Compound & Space group & Case & Method & γ$_{surf}$ [J/m2] \\
\hline
Ni$_{4}$Cu$_{3}$Zn & I4/mmm & (100) face, 4.0-Å-thick slab & DFT-r2SCAN & 1.9 \\
Ni2CuAl4 & R-3m & (11-20) surface, 4.1 Å film & DFT-PBEsol & 1.6 \\